| formula | symmetry | system | method | remark | result | measured |
|---|---|---|---|---|---|---|
| FeCo | R-3m, #166 | - | PBEsol | - | mean Fermi velocity 2.620 10⁵ m/s; largest spin moment on one atom 2.278 μB; energy relative to the C2/m structure -11.81 meV/atom | FeCo (Pm-3m): ordered moment = 2.9 μB (for Fe) |
| Au2Nb | P6/mmm, #191 | -3% (11-20) biaxial strain | LDA | doubtful | mean Fermi velocity 5.605 10⁵ m/s | - |
| MoTa | Fd-3m, #227 | - | PBEsol+SOC | doubtful | mean Fermi velocity 6.681 10⁵ m/s | - |
| Cu3Ag | I4/mmm | on the lattice of Cu3In | AM05 | doubtful | mean Fermi velocity 11.08 10⁵ m/s | - |
| titanium monosilicide | P4/mmm, #123 | - | HSE06 | doubtful | mean Fermi velocity 6.105 10⁵ m/s | - |
| Cu2SnSb | P-6m2 | on the lattice of Ni2SnSb | vdW-DF2 | doubtful | mean Fermi velocity 8.504 10⁵ m/s | - |
| In2Ge | Fm-3m, #225 | - | PBEsol | - | mean Fermi velocity 9.051 10⁵ m/s | - |
| L12 Pd3V | - | -1% (001) biaxial strain | AM05 | doubtful | mean Fermi velocity 2.120 10⁵ m/s | - |
| AuPTe | Cm, #8 | uniaxial strain ε = +1.2% along [010] | MGGAC | doubtful | mean Fermi velocity 6.732 10⁵ m/s | - |
| γ′-trinickel aluminide | Pm-3m, #221 | - | AM05 | - | mean Fermi velocity 2.036 10⁵ m/s | - |
| CaIn2Sb | P4/mmm | at 4.5 GPa | HSE06 | doubtful | mean Fermi velocity 7.281 10⁵ m/s | - |
| SnCuAgY | F-43m, #216 | - | r2SCAN | doubtful | mean Fermi velocity 8.746 10⁵ m/s | - |
| FeRuTiHf | P4mm, #99 | - | LAK | doubtful | mean Fermi velocity 4.493 10⁵ m/s | - |
| AgInSeTe | R3m | +2.4% biaxial strain in the (0001) plane, other dimensions held | WC | doubtful | mean Fermi velocity 3.034 10⁵ m/s | - |
| cadmium selenide | Fm-3m, #225 | shear strain of +3.6% between the [110] and [001] directions | rSCAN | - | mean Fermi velocity 3.213 10⁵ m/s; energy relative to the unstrained cell 2.899 meV/atom; shear stress 1.126 GPa | - |
| TlSb2 | P6/mmm, #191 | - | LDA | doubtful | mean Fermi velocity 10.34 10⁵ m/s | - |
| PrRbSe2 | R-3m, #166 | pressurized to 0.5 GPa | PBEsol | - | mean Fermi velocity 0.421 10⁵ m/s; spin polarisation near the Fermi level 100 %; largest spin moment on one atom 1.933 μB | - |
| AgAu | P21/m, #11 | - | LDA | doubtful | mean Fermi velocity 11.16 10⁵ m/s | - |
| auricupride (Cu3Au) | - | - | OFR2 | doubtful | mean Fermi velocity 8.316 10⁵ m/s | - |
| NiRuNbHf | P4mm, #99 | - | M06-SX | - | mean Fermi velocity 6.002 10⁵ m/s | - |
| titanium diselenide | R-3m, #166 | +0.8% (0001) biaxial strain | LDA | - | mean Fermi velocity 3.483 10⁵ m/s | - |
| Pt3Y | Pm-3m, #221 | cell parameters taken from YSn3 | rev-vdW-DF2 | doubtful | mean Fermi velocity 2.777 10⁵ m/s | - |
| ZrBaN2 | R-3m, #166 | -0.8% (10-10) biaxial strain | LDA | - | mean Fermi velocity 3.006 10⁵ m/s | - |
| S | Pm-3m | at 1.5 GPa | HSE12s | doubtful | mean Fermi velocity 17.85 10⁵ m/s | - |